Computed values

We ran r²SCAN+D3(BJ) on InGa5Se2S4 (Cm) and found that its harmonic average of the effective mass of holes over crystal directions is 0.401 m_0.
When trigonal Ga2SiGeO6 (P31m) is calculated with TASK (remark: doubtful), the harmonic average of the effective mass of holes over crystal directions is 1.040 m_0.
We ran GGA-PBEsol on orthorhombic Li3PTe4 (Pmn21) (remark: doubtful) and found that its harmonic average of the effective mass of holes over crystal directions is 1.294 m_0.
We ran rVV10 on monoclinic Mo3W2S5Se5 (Cm) and found that its harmonic average of the effective mass of holes over crystal directions is 0.841 m_0.
We ran r²SCAN on triclinic Al4Ga3InSbAs7 (P1) and found that its harmonic average of the effective mass of holes over crystal directions is 0.182 m_0 and its energy of mixing ΔE_mix (reference states: InGa3Al4As8 and InGa3Al4Sb8, both in space group C2) is 17.33 meV atom⁻¹.
When orthorhombic Co2NbScSb2 (Pmn21) is calculated with r²SCAN+rVV10 (remark: doubtful), the harmonic average of the effective mass of holes over crystal directions is 1.093 m_0.
When monoclinic CdLiCsO2 (C2/m) is calculated with BLYP (remark: doubtful), the harmonic average of the effective mass of holes over crystal directions is 2.915 m_0.
We ran TPSS on monoclinic Mg12S10TeSe (C2) (remark: doubtful) and found that its harmonic average of the effective mass of holes over crystal directions is 0.924 m_0.
We ran GAM on a sheet of Hf2S3Se (Pm) (4 layers) and found that its harmonic average of the effective mass of holes over crystal directions is 0.247 m_0.
We ran LDA on triclinic ZrS2Br2 (P-1) and found that its harmonic average of the effective mass of holes over crystal directions is 1.531 m_0.
We ran r²SCAN on orthorhombic Ag5K3F8 (Amm2) (remark: doubtful) and found that its harmonic average of the effective mass of holes over crystal directions is 2.553 m_0.
When orthorhombic SbPS4 (antimony thiophosphate) (C2221) is calculated with TASK, the harmonic average of the effective mass of holes over crystal directions is 0.953 m_0.
When K2SrCd2O4 (C2/m) is calculated with OFR2 (remark: doubtful), the harmonic average of the effective mass of holes over crystal directions is 1.689 m_0.
When tetragonal IrLi4O4 (I4/m) is calculated with TASK (remark: not the ground state; doubtful), the harmonic average of the effective mass of holes over crystal directions is 0.799 m_0.
When triclinic Ga3Al3P5As (P1) is calculated with r²SCAN, the harmonic average of the effective mass of holes over crystal directions is 0.283 m_0, the shear modulus (VRH average) is 52.94 GPa, the Hill Young's modulus E_H is 131.9 GPa, the energy of mixing ΔE_mix (reference states: Ga6P5As and Al6P5As, both in space group C2) is 3.734 meV atom⁻¹, the Voigt-Reuss-Hill Poisson ratio ν_VRH is 0.246 and the empirically estimated Vickers hardness is 7.994 GPa.
When monoclinic CdCu2SiS3Se (Cm) is calculated with GGA-PBEsol, the harmonic average of the effective mass of holes over crystal directions is 0.412 m_0, the shear modulus (VRH average) is 29.36 GPa, the Hill Young's modulus E_H is 78.62 GPa, the Voigt-Reuss-Hill Poisson ratio ν_VRH is 0.339 and the isotropic aggregate V_P is 5.043 km/s.